Computed values

LC-ωPBE-D3(BJ)/SMD//B3LYP-D4 run on the aqueous cleavage of the Si-N bond of Si(CH3)(NH2)2-NHSiH3 (a cluster model of SiCN) by F⁻, 3 further explicit waters, etchant at 1 mol/L, associative path (remark: this method missed its lab check) finished: Gibbs energy change ΔG for forming the prereaction complex from the separated reactants at 25 °C = 27.2 kJ/mol, G_rel of the 1st TS (forming Si–F bond, 25 °C, zero at separated reactants) = 75.1 kJ/mol, ΔG for forming the first intermediate, an adduct, from the separate reactants at 25 °C = 66.6 kJ/mol, ΔG of TS2 vs. separated reactants (H transfer, 25 °C) = 94.3 kJ/mol, relative Gibbs energy of the adduct INT2 (25 °C, separated reactants as zero) = 85.2 kJ/mol, ΔG_PC relative to isolated reactants (T = 25 °C) = 65.6 kJ/mol
DLPNO-CCSD(T)/CBS//B3LYP-D4 plus ωB97M-V/SMD solvation run on Si–C bond scission in Si(OH)2F-CH3, a molecular model of low-k organosilicate glass, via acidic hydrolysis with H3O⁺ in water, associative pathway, 3 additional explicit waters, etchant concentration 1 mol/L (remark: this method missed its lab check; probably too high, as the hydronium must stay beside the bond) finished: Gibbs energy change ΔG for forming the prereaction complex from the separated reactants at 25 °C = 34.3 kJ/mol, G_rel of the 1st TS (forming Si–O bond, 25 °C, zero at separated reactants) = 71.0 kJ/mol, G(adduct intermediate) − G(separated reactants) at 25 °C = 70.1 kJ/mol, free energy of the second transition state (Si–C bond breaking, 2 hydrogen transfers) with respect to the isolated reactants at 25 °C = 202.7 kJ/mol, ΔG_PC relative to isolated reactants (T = 25 °C) = -44.5 kJ/mol
LC-ωPBE-D3(BJ)/SMD//B3LYP-D4 run on the aqueous cleavage of the Ge-Sn bond of GeH2(OH)-SnH3 (a cluster model of GeSn) by HF2⁻, 3 further explicit waters, etchant at 1 mol/L, direct path with no adduct (remark: this method missed its lab check) finished: Gibbs energy change ΔG for forming the prereaction complex from the separated reactants at 25 °C = 28.2 kJ/mol, Gibbs energy of the first intermediate relative to the separated reactants (with the bond broken and a new group on the center, 25 °C) = 108.6 kJ/mol, free energy of the Ge–F bond-forming/H-transfer transition state TS2 at 25 °C relative to the reactants at infinite separation = 113.7 kJ/mol, Gibbs free energy of the second intermediate (bond cleaved, new group on the central atom) relative to the separated reactants at 25 °C = 111.4 kJ/mol, Gibbs energy ΔG of transition state 3 (hydrogen transfer step) with respect to infinitely separated reactants at 25 °C = 120.5 kJ/mol, ΔG_PC relative to isolated reactants (T = 25 °C) = 19.2 kJ/mol
DLPNO-CCSD(T)/CBS//B3LYP-D4 plus ωB97M-V/SMD solvation run on Si-N bond-breaking step in wet etching of SiCN (modeled by the Si(CH3)(OH)2-NHSiH3 cluster) by liquid water, in neat water with 3 additional explicit waters, associative route (remark: this method missed its lab check) finished: Gibbs energy change ΔG for forming the prereaction complex from the separated reactants at 25 °C = 19.9 kJ/mol, G(adduct intermediate) − G(separated reactants) at 25 °C = 109.1 kJ/mol, ΔG_PC relative to isolated reactants (T = 25 °C) = -13.8 kJ/mol
PBE0-D3(BJ)/SMD//B3LYP-D4 run on Si–C bond cleavage in SiF3-CH2SiH3 (SiC or SiCO cluster model) via acid hydrolysis with H3O⁺ in water, associative pathway, 3 additional explicit waters, etchant concentration 1 mol/L (remark: this method missed its lab check; probably too high, as the hydronium must stay beside the bond) finished: Gibbs energy change ΔG for forming the prereaction complex from the separated reactants at 25 °C = 37.3 kJ/mol, G(adduct intermediate) − G(separated reactants) at 25 °C = 67.3 kJ/mol, Gibbs energy of the second transition state relative to the separated reactants (Si-O forms, Si-C breaks and 3 H transfers, 25 °C) = 179.7 kJ/mol, ΔG_PC relative to isolated reactants (T = 25 °C) = -20.2 kJ/mol
ωB97M-V/C-PCM//B3LYP-D4 run on Si–Si bond breaking by F⁻ attack on Si(SiH3)F2-SiH3 in water (cluster model for Si), associative pathway, 3 additional explicit waters, etchant concentration 1 mol/L (remark: this method missed its lab check) finished: Gibbs energy change ΔG for forming the prereaction complex from the separated reactants at 25 °C = 27.4 kJ/mol, ΔG for forming the first intermediate, an adduct, from the separate reactants at 25 °C = -13.5 kJ/mol, Gibbs free energy of the second intermediate (bond cleaved, new group on the central atom) relative to the separated reactants at 25 °C = 34.1 kJ/mol, free energy of the third transition state (Si–O bond forming, hydrogen transfer) with respect to the isolated reactants at 25 °C = 42.1 kJ/mol, ΔG_PC relative to isolated reactants (T = 25 °C) = -134.4 kJ/mol
PBE0-D3(BJ)/SMD//B3LYP-D4 run on aqueous cleavage of the Si-H bond of SiH-H on an edge of a ten-atom cage cut from silicon and capped with H, as on a (100) face (a cluster model of silicon) by water, direct pathway with no adduct intermediate, in pure water, 3 extra water molecules treated explicitly (remark: this method missed its lab check) finished: Gibbs energy change ΔG for forming the prereaction complex from the separated reactants at 25 °C = 18.5 kJ/mol, transition-state Gibbs energy with respect to the separated reactants at 25 °C (Si-O bond forming, Si-H bond breaking, 4 hydrogen transfers) = 119.8 kJ/mol, ΔG_PC relative to isolated reactants (T = 25 °C) = -27.8 kJ/mol
ωB97M-V/SMD//B3LYP-D4 run on cleavage of the Si–H bond in SiH(SiH3)2-H (Si cluster model) by aqueous OH⁻, no further explicit waters, etchant at 1 mol/L, associative path (remark: this method missed its lab check; with so few waters the separated reactants lie too high, so the etchant seems too reactive) finished: Gibbs energy change ΔG for forming the prereaction complex from the separated reactants at 25 °C = 18.5 kJ/mol, G_rel of the 1st TS (forming Si–O bond, 25 °C, zero at separated reactants) = 27.0 kJ/mol, G(adduct intermediate) − G(separated reactants) at 25 °C = -19.5 kJ/mol, Gibbs free energy of TS2 (Si–H bond cleavage with H transfer) relative to the separated reactants at 25 °C = 21.1 kJ/mol, ΔG_PC relative to isolated reactants (T = 25 °C) = -75.1 kJ/mol
ωB97M-V/C-PCM//B3LYP-D4 run on the aqueous cleavage of the Ga-O bond of Ga(OH)F(H2O)-OGa(OH)2(H2O) (a cluster model of Ga2O3) by HF2⁻, 3 further explicit waters, etchant at 1 mol/L, a path on which the metal first binds the new group (remark: this method missed its lab check; includes the metal's uptake of water; the metal may hold too few waters; forms with a further bridge, which can be much lower, were left out) finished: Gibbs energy change ΔG for forming the prereaction complex from the separated reactants at 25 °C = -13.6 kJ/mol, G_rel of the 1st TS (forming Ga–F bond, 25 °C, zero at separated reactants) = 7.4 kJ/mol, relative Gibbs energy of intermediate 1 (bond intact, new group other than H2O on the metal center, 25 °C, separated reactants = 0) = -55.1 kJ/mol, ΔG_TS2 relative to the free reactants (Ga-F bond forming, T = 25 °C) = -35.3 kJ/mol, relative Gibbs energy ΔG of INT2 (bond uncleaved, incoming non-water group bound to the metal, 25 °C, separated reactants as zero) = -73.0 kJ/mol, ΔG(TS3, Ga–O cleavage) vs. separated reactants at 25 °C = -36.9 kJ/mol
ωB97M-V/C-PCM//B3LYP-D4 run on aqueous cleavage of the Si-N bond of SiH3-NHSiH3 (a cluster model of hydrogen-rich nitride or polysilazane) by F⁻, associative pathway, 3 additional explicit waters, etchant concentration 1 mol/L (remark: this method missed its lab check) finished: Gibbs energy change ΔG for forming the prereaction complex from the separated reactants at 25 °C = 25.4 kJ/mol, G_rel of the 1st TS (forming Si–F bond, 25 °C, zero at separated reactants) = 36.7 kJ/mol, ΔG for forming the first intermediate, an adduct, from the separate reactants at 25 °C = 37.5 kJ/mol, ΔG of TS2 vs. separated reactants (H transfer, 25 °C) = 61.4 kJ/mol, relative Gibbs energy of the adduct INT2 (25 °C, separated reactants as zero) = 52.8 kJ/mol, ΔG_PC relative to isolated reactants (T = 25 °C) = 7.1 kJ/mol
ωB97M-V/SMD//B3LYP-D4 run on aqueous oxidation of the Si-C bond of Si(OH)3-CH2SiH3 (a cluster model of SiC or SiCO) by H2O2, explicit solvation by 3 extra waters, 1 molar etchant, oxidation in more than one elementary step (remark: this method missed its lab check) finished: Gibbs energy change ΔG for forming the prereaction complex from the separated reactants at 25 °C = 17.3 kJ/mol, G(adduct intermediate) − G(separated reactants) at 25 °C = 100.6 kJ/mol, Gibbs energy of the second transition state relative to the separated reactants (C-O forms, Si-C breaks, O-O breaks and H transfer, 25 °C) = 164.3 kJ/mol, ΔG_PC relative to isolated reactants (T = 25 °C) = -295.5 kJ/mol
LC-ωPBE-D3(BJ)/SMD//B3LYP-D4 run on reaction of HF2⁻(aq) with the low-k SiOCH model cluster Si(CH3)2(OH)-OH that cleaves the Si–O bond, associative pathway, 3 additional explicit waters, etchant concentration 1 mol/L (remark: this method missed its lab check) finished: Gibbs energy change ΔG for forming the prereaction complex from the separated reactants at 25 °C = 21.1 kJ/mol, ΔG_TS1 referenced to the separate reactants (Si–F bond making and H transfer, T = 25 °C) = 69.1 kJ/mol, G(adduct intermediate) − G(separated reactants) at 25 °C = 55.1 kJ/mol, Gibbs free energy of TS2 (Si–O bond cleavage) relative to the separated reactants at 25 °C = 57.6 kJ/mol, ΔG_PC relative to isolated reactants (T = 25 °C) = 15.4 kJ/mol
ωB97M-V/SMD//B3LYP-D4 run on aqueous cleavage of the Al-O bond of Al(OH)2(H2O)-OSi(OH)3 (a cluster model of a silicate of Al) by water, 3 extra explicit H2O, pure water, hydrolysis reaction (remark: this method missed its lab check; includes the metal's uptake of water; the metal may hold too few waters; forms with a further bridge, which can be much lower, were left out) finished: Gibbs energy change ΔG for forming the prereaction complex from the separated reactants at 25 °C = -13.9 kJ/mol, transition-state Gibbs energy with respect to the separated reactants (Al–O scission, 25 °C) = 26.7 kJ/mol, ΔG_PC relative to isolated reactants (T = 25 °C) = 10.3 kJ/mol
LC-ωPBE-D3(BJ)/SMD//B3LYP-D4 run on aqueous cleavage of the Si-O bond of Si(CH2SiH3)(OH)2-OSiH3 (a cluster model of a low-k film or a silane's monolayer) by H3PO4, associative pathway, 3 additional explicit waters, etchant concentration 1 mol/L (remark: this method missed its lab check) finished: Gibbs energy change ΔG for forming the prereaction complex from the separated reactants at 25 °C = 16.0 kJ/mol, G_rel of the 1st TS (forming Si–O bond, 25 °C, zero at separated reactants) = 65.1 kJ/mol, ΔG for forming the first intermediate, an adduct, from the separate reactants at 25 °C = 60.4 kJ/mol, ΔG of TS2 vs. separated reactants (H transfer, 25 °C) = 63.6 kJ/mol, relative Gibbs energy of the adduct INT2 (25 °C, separated reactants as zero) = 64.7 kJ/mol, free energy of TS3 with respect to the isolated reactants at 25 °C for Si–O bond cleavage with 2 hydrogen transfers = 82.5 kJ/mol
PBE0-D3(BJ)/SMD//B3LYP-D4 run on aqueous cleavage of the Si-O bond of Si(SiH3)3-OH (a cluster model of silicon) by HF with H3O⁺, 3 additional explicit water molecules, 1 M preassociated etchant, direct pathway without adduct formation (remark: this method missed its lab check) finished: Gibbs energy change ΔG for forming the prereaction complex from the separated reactants at 25 °C = 22.3 kJ/mol, Gibbs free energy of the transition state (Si–F formation, Si–O cleavage, 3 H transfers) relative to the separated reactants at 25 °C = 54.2 kJ/mol, ΔG_PC relative to isolated reactants (T = 25 °C) = 9.5 kJ/mol
r2SCAN-D4/SMD//B3LYP-D4 run on the aqueous cleavage of the Si-F bond of SiH(SiH3)2-F (a cluster model of silicon after a halogen's etch) by OH⁻, 3 further explicit waters, etchant at 1 mol/L, associative path (remark: this method missed its lab check) finished: Gibbs energy change ΔG for forming the prereaction complex from the separated reactants at 25 °C = 33.5 kJ/mol, G(adduct intermediate) − G(separated reactants) at 25 °C = -13.8 kJ/mol, Gibbs free energy of TS2 (Si–F bond cleavage) relative to the separated reactants at 25 °C = -8.0 kJ/mol, ΔG_PC relative to isolated reactants (T = 25 °C) = -34.3 kJ/mol
r2SCAN-D4/SMD//B3LYP-D4 run on the aqueous cleavage of the Si-O bond of Si(OSiH3)2(SiH3)-OSiH3 (a cluster model of silicon's native oxide) by F⁻, 3 further explicit waters, etchant at 1 mol/L, associative path (remark: this method missed its lab check) finished: Gibbs energy change ΔG for forming the prereaction complex from the separated reactants at 25 °C = 40.2 kJ/mol, G(adduct intermediate) − G(separated reactants) at 25 °C = 26.5 kJ/mol, Gibbs free energy of TS2 (Si–O bond cleavage) relative to the separated reactants at 25 °C = 63.8 kJ/mol, ΔG_PC relative to isolated reactants (T = 25 °C) = 32.6 kJ/mol
r2SCAN-D4/SMD//B3LYP-D4 run on aqueous B–N hydrolysis (cluster: B(OH)2-NHSiH3, model for: SiBN, reagent: H2O, assisting species: H3PO4), associative pathway, 3 additional explicit waters, etchant concentration 1 mol/L (remark: this method missed its lab check) finished: Gibbs energy change ΔG for forming the prereaction complex from the separated reactants at 25 °C = 16.0 kJ/mol, G_rel of the 1st TS (forming B–O bond, 25 °C, zero at separated reactants) = 58.4 kJ/mol, ΔG for forming the first intermediate, an adduct, from the separate reactants at 25 °C = 23.0 kJ/mol, relative Gibbs energy of the adduct INT2 (25 °C, separated reactants as zero) = 12.8 kJ/mol, ΔG(TS3, B–N cleavage) vs. separated reactants at 25 °C = 23.3 kJ/mol, ΔG_PC relative to isolated reactants (T = 25 °C) = -25.3 kJ/mol
PBE0-D3(BJ)/SMD//B3LYP-D4 run on aqueous cleavage of the Hf-O bond of Hf(OH)3-OY(OH)2(H2O) (a cluster model of doped or mixed HfO2) by F⁻, 3 additional explicit water molecules, 1 M etchant, pathway in which the metal first binds the incoming group (remark: this method missed its lab check; includes the metal's uptake of water; the metal may hold too few waters; forms with a further bridge, which can be much lower, were left out) finished: Gibbs energy change ΔG for forming the prereaction complex from the separated reactants at 25 °C = -47.7 kJ/mol, G_rel of the 1st TS (forming Hf–F bond, 25 °C, zero at separated reactants) = -20.5 kJ/mol, Gibbs free energy of the intermediate (bond intact, new non-water ligand on the metal) relative to the separated reactants at 25 °C = -84.2 kJ/mol, Gibbs free energy of TS2 (Hf–O bond cleavage) relative to the separated reactants at 25 °C = -33.6 kJ/mol, ΔG_PC relative to isolated reactants (T = 25 °C) = -47.8 kJ/mol
LC-ωPBE-D3(BJ)/SMD//B3LYP-D4 run on reaction in which HCl cleaves the Sn–N bond of Sn(OH)3-NHSn(OH)3, a model fragment of an oxidised tin nitride surface, in an aqueous medium, pathway with the new ligand coordinating to the metal first, 3 additional explicit waters, preformed etchant complex at 1 mol/L (remark: this method missed its lab check; includes the metal's uptake of water; the metal may hold too few waters; forms with a further bridge, which can be much lower, were left out) finished: Gibbs energy change ΔG for forming the prereaction complex from the separated reactants at 25 °C = -106.4 kJ/mol, G_rel of the 1st TS (forming Sn–Cl bond, 25 °C, zero at separated reactants) = -85.6 kJ/mol, Gibbs free energy of the intermediate (bond intact, new non-water ligand on the metal) relative to the separated reactants at 25 °C = -126.3 kJ/mol, Gibbs free energy of TS2 (Sn–N bond cleavage) relative to the separated reactants at 25 °C = -72.7 kJ/mol, ΔG_PC relative to isolated reactants (T = 25 °C) = -124.4 kJ/mol
LC-ωPBE-D3(BJ)/SMD//B3LYP-D4 run on cleavage of the Mo–O bond by aqueous OH⁻ in the MoO2(OH)-OMoO2OH cluster model of MoO3, reactants plus 3 explicit H2O, etchant conc. 1 M, hydrolysis route (remark: this method missed its lab check; includes the metal's uptake of water; the metal may hold too few waters; forms with a further bridge, which can be much lower, were left out) finished: Gibbs energy change ΔG for forming the prereaction complex from the separated reactants at 25 °C = -85.8 kJ/mol, transition-state Gibbs energy with respect to the separated reactants (Mo–O scission, 25 °C) = -59.8 kJ/mol, ΔG_PC relative to isolated reactants (T = 25 °C) = -69.4 kJ/mol
PBE0-D3(BJ)/SMD//B3LYP-D4 run on aqueous cleavage of the B-N bond of B(NH2)(OH)-NHB(NH2)2 (a cluster model of boron nitride) by F⁻, associative pathway, 3 additional explicit waters, etchant concentration 1 mol/L (remark: this method missed its lab check) finished: Gibbs energy change ΔG for forming the prereaction complex from the separated reactants at 25 °C = 30.4 kJ/mol, G_rel of the 1st TS (forming B–F bond, 25 °C, zero at separated reactants) = 83.2 kJ/mol, ΔG for forming the first intermediate, an adduct, from the separate reactants at 25 °C = 68.6 kJ/mol, ΔG of TS2 vs. separated reactants (H transfer, 25 °C) = 83.7 kJ/mol, relative Gibbs energy of the adduct INT2 (25 °C, separated reactants as zero) = 82.8 kJ/mol, ΔG(TS3, B–N cleavage) vs. separated reactants at 25 °C = 93.8 kJ/mol
PBE0-D3(BJ)/SMD//B3LYP-D4 run on the aqueous cleavage of the Si-N bond of Si(NHSiH3)(OSiH3)(OH)-NHSiH3 (a cluster model of silicon oxynitride) by H3PO4, 3 further explicit waters, etchant at 1 mol/L, associative path (remark: this method missed its lab check) finished: Gibbs energy change ΔG for forming the prereaction complex from the separated reactants at 25 °C = 20.6 kJ/mol, G_rel of the 1st TS (forming Si–O bond, 25 °C, zero at separated reactants) = 44.9 kJ/mol, G(adduct intermediate) − G(separated reactants) at 25 °C = 5.6 kJ/mol, Gibbs free energy of TS2 (Si–N bond cleavage) relative to the separated reactants at 25 °C = 21.8 kJ/mol, ΔG_PC relative to isolated reactants (T = 25 °C) = -31.6 kJ/mol
ωB97M-V/C-PCM//B3LYP-D4 run on aqueous cleavage of the Zn-O bond of Zn(OH)(H2O)2-OIn(OH)2(H2O) (a cluster model of an oxide of In, Ga, Zn or Sn, such as IGZO or ITO) by F⁻, 3 additional explicit water molecules, 1 M etchant, pathway in which the metal first binds the incoming group (remark: this method missed its lab check; includes the metal's uptake of water; the metal may hold too few waters; forms with a further bridge, which can be much lower, were left out) finished: Gibbs energy change ΔG for forming the prereaction complex from the separated reactants at 25 °C = -7.9 kJ/mol, G_rel of the 1st TS (forming Zn–F bond, 25 °C, zero at separated reactants) = -0.4 kJ/mol, Gibbs free energy of the intermediate (bond intact, new non-water ligand on the metal) relative to the separated reactants at 25 °C = -33.6 kJ/mol, Gibbs free energy of TS2 (Zn–O bond cleavage) relative to the separated reactants at 25 °C = 14.2 kJ/mol, ΔG_PC relative to isolated reactants (T = 25 °C) = -1.6 kJ/mol